MnCmGeO5 (P-1, #2)
functional: HSE06
sizes of the largest moments within atomic spheres (Cm): 6.40 μB
sizes of the largest moments within atomic spheres (Mn): 3.30 μB

Ce2SeF4 (R-3m, #166)
functional: HSE06
sizes of the largest moments within atomic spheres (Ce): 0.95 μB